Calculations on AlMgPd$_2$ in #123 with LAK (remark: doubtful: the cell and its end members may not have kept one structure) yield an energy of mixing from PdAl and PdMg in the Pm-3m structure of -25.33 meV/atom.